| Crystal | Space group | Case | Method | Remark | Formation energy [eV] |
|---|---|---|---|---|---|
| TaLaN2O | Pmc21, no. 26 | neutral v_N center (5-fold site), relative to the pure elements, supercell of 40 atoms | DFT-HSE06 | doubtful: it includes the strain energy of another functional's geometry | 3.8 |
| TiNa2GeO5 | P4/nmm, no. 129 | neutral v_Ge center, relative to the pure elements, supercell of 36 atoms | SevenNet-0 (machine-learned potential) | - | 11.1 |
| intermetallic Fe3PtNi12 | Pmmm, no. 47 | neutral Fe_Ni center (site 4 of 5), relative to the pure elements, supercell of 32 atoms | DFT-PBEsol | - | 0.0 |
| Ga9NAs8 | P31m, no. 157 | neutral v_As center (site 1 of 3), relative to the pure elements, supercell of 36 atoms | DFT-r2SCAN | - | 3.2 |
| hafnium iridium silicide (HfIr6Si4) | P-6m2, no. 187 | neutral v_Si center (6-fold site), relative to the pure elements, supercell of 33 atoms | PET-OMat-S (machine-learned potential) | - | 3.2 |
| gadolinium manganese silicide (GdMnSi) | P4/nmm, no. 129 | neutral v_Gd center, relative to the pure elements, supercell of 24 atoms | SevenNet-0 (machine-learned potential) | - | 2.4 |
| calcium silver nitride (Ca6Ag16N) | Im-3m, no. 229 | neutral C_i center, relative to the pure elements, supercell of 46 atoms | DFT-PBEsol | - | 1.1 |
| CsHSe | R3m, no. 160 | neutral v_H center, relative to the pure elements, supercell of 36 atoms | DFT (LDA) | doubtful: it includes the strain energy of another functional's geometry | 1.6 |
| calcium zinc aluminum silicide (CaZn2AlSi) | I-4m2, no. 119 | neutral Zn_Si center, relative to the pure elements, supercell of 25 atoms | DFT (LDA) | doubtful: it includes the strain energy of another functional's geometry | -0.1 |
| intermetallic HfPdIn2 | P4/mmm, no. 123 | neutral Hf_i center, relative to the pure elements, supercell of 32 atoms | WC | doubtful: it includes the strain energy of another functional's geometry | 3.9 |
| Sr2Zn4GeSi3 | P-4m2 | neutral H interstitial, 30-atom cell, from the pure elements | DFT-HSE06 | doubtful: it includes the strain energy of another functional's geometry | 0.6 |
| PbBAsO5 | P31, no. 144 | neutral v_O center (site 2 of 5), relative to the pure elements, supercell of 24 atoms | LAK | doubtful: it includes the strain energy of another functional's geometry | 2.7 |
| cesium yttrium fluoride (CsY2F7) | Cmmm, no. 65 | neutral v_F center (site 1 of 3), relative to the pure elements, supercell of 40 atoms | DFT (LDA) | doubtful: it includes the strain energy of another functional's geometry | 6.9 |
| gallium selenide (GaSe) | - | neutral v_Ga center in a sheet, 36-atom host supercell, Ga-rich regime | DFT-PBEsol | - | 2.8 |
| AlIn3P2Sb2 | Fmm2, no. 42 | neutral In_Al center, relative to the pure elements, supercell of 32 atoms | DFT-PBEsol | - | 0.5 |
| Mg3Ni8Sn | Cm | neutral Mg vacancy (next to 4 Mg and 12 Ni), 36-atom cell, from the pure elements | DFT-HSE06 | doubtful: it includes the strain energy of another functional's geometry | 2.1 |
| InGa2TeSe2 | P3m1 | neutral Ga vacancy (next to 1 In and 3 Se), 48-atom cell, from the pure elements | rVV10 | - | 2.1 |
| ZnCd4S4Te | Imm2, no. 44 | neutral v_S center (site 3 of 4), relative to the pure elements, supercell of 30 atoms | MACE-MPA-0+D3(BJ) (machine-learned potential) | - | 3.1 |
| indium selenide (In5Se8) | I-4m2, no. 119 | neutral In_Se center (3-fold site), 26-atom host supercell, Se-rich regime | DFT (LDA) | doubtful: it includes the strain energy of another functional's geometry | 0.3 |
| tantalum molybdenum aluminum nitride (Ta2MoAlN2) | P4/nmm, no. 129 | neutral v_Ta center (site 1 of 2), relative to the pure elements, supercell of 48 atoms | DFT-PBEsol | doubtful | 2.7 |
| barium scandium titanium oxide (Ba3ScTi2O9) | P-3m1, no. 164 | neutral Sc_Ti center, relative to the pure elements, supercell of 30 atoms | MACE-MPA-0 (machine-learned potential) | - | 1.7 |
| cesium iron oxide (Cs4FeO3) | P-1, no. 2 | neutral v_O center (7-fold site), relative to the pure elements, supercell of 32 atoms | DFT-r2SCAN | - | 5.0 |
| manganese palladium arsenide (MnPd5As) | P4/mmm, no. 123 | neutral Mn_i center, relative to the pure elements, supercell of 28 atoms | r2SCAN+rVV10 | - | -0.1 |
| HfGe3Si2N8 | R3m, no. 160 | neutral v_N center (next to 3 Ge and 1 Si), relative to the pure elements, supercell of 28 atoms | PET-OMat-S (machine-learned potential) | - | 2.7 |